DFT results

TASK on r²SCAN geometries gives tellurium-doped GaAs (F-43m) with a dopant concentration of 8.1×10²⁰ atoms/cm³ (3.7% of the arsenic replaced) (regularly spaced neutral dopants, constrained to the pristine r2SCAN cell, no SO coupling) (remark: not checked against measurements) an EF relative to the CB edge (undoped host, rigid bands, equal number of added electrons) of 0.693 eV and a g(EF) of the undoped host in the rigid-band model at equal electron concentration of 3.7e+21 per eV per cm³.